Relaxed structures from a DFT study of the aqueous oxidation of the Si-H bond of Si(CH3)3-H (a cluster model of hydrogen-rich SiC or SiCO) by peracetic acid; 3 further explicit waters, one-step oxidation

They can include metastable forms and fragments. Learned potentials proposed many of the starting structures.

The reactants' complex (5 C, 20 H, 6 O and 1 Si atoms, singlet), relaxed in B3LYP-D4 in a continuum of water:
32
pbc="F F F"
C -0.651 -1.578 -1.744
Si -2.048 -0.437 -1.233
C -2.068 -0.225 0.628
C -1.916 1.228 -2.081
H -3.337 -1.073 -1.652
O 2.791 -0.245 1.146
O 2.771 -0.014 -0.264
C 1.985 1.025 -0.627
C 2.084 1.267 -2.101
O 1.304 1.659 0.153
O 1.061 -2.168 1.487
O 0.587 1.532 2.871
O -0.187 -0.997 3.586
H -0.772 -2.573 -1.284
H -0.619 -1.712 -2.838
H 0.323 -1.173 -1.425
H -2.17 -1.195 1.141
H -2.9 0.423 0.949
H -1.127 0.238 0.965
H -1.014 1.763 -1.742
H -1.856 1.117 -3.176
H -2.791 1.859 -1.848
H 2.122 -1.006 1.249
H 2.494 2.278 -2.254
H 2.721 0.527 -2.599
H 1.07 1.242 -2.525
H 0.455 -2.206 0.731
H 0.521 -1.809 2.241
H 1.332 1.833 3.412
H 0.933 1.505 1.952
H 0.058 -0.064 3.361
H -1.154 -1.024 3.521

The products' complex (5 C, 20 H, 6 O and 1 Si atoms, singlet), relaxed in B3LYP-D4 in a continuum of water:
32
pbc="F F F"
C -0.508 2.797 -1.684
Si -1.066 1.653 -0.326
C -1.493 2.581 1.234
C -2.488 0.569 -0.862
H 0.163 -0.057 0.648
O 0.265 0.661 -0.029
O 0.027 -3.083 0.307
C -0.209 -2.548 1.485
C -0.706 -3.528 2.508
O -0.045 -1.35 1.731
O 0.892 -1.533 -1.569
O 2.928 1.245 -0.236
O 3.618 -1.135 -1.419
H -1.314 3.498 -1.956
H -0.229 2.231 -2.587
H 0.365 3.39 -1.365
H -0.647 3.206 1.568
H -2.361 3.241 1.069
H -1.748 1.885 2.05
H -2.231 0.003 -1.772
H -3.384 1.175 -1.078
H -2.749 -0.153 -0.071
H 0.38 -2.421 -0.395
H -0.815 -3.045 3.486
H -0.01 -4.377 2.577
H -1.679 -3.926 2.178
H 4.066 -1.68 -0.755
H 1.881 -1.514 -1.558
H 0.643 -0.646 -1.222
H 3.032 2.011 -0.821
H 1.951 1.109 -0.16
H 3.47 -0.26 -0.977
